First-principles data

zinc-blende CdTe [F-43m, no. 216] by PBEsol -> calculated band gap 0.64 eV [observed: band gap 1.5 eV (sphalerite, at Γ)]
C<sub>24</sub>H<sub>20</sub>ClNO<sub>2</sub>Te<sub>2</sub> [P-1, no. 2] by M08-SO -> calculated band gap 3.31 eV
In3GaAl2As6 [Cm], -1.2% biaxial strain in the (001) plane by r2SCANh -> calculated band gap 1.33 eV
LaPtGaSi [Cmcm] by HSE06 -> calculated band gap 0.00 eV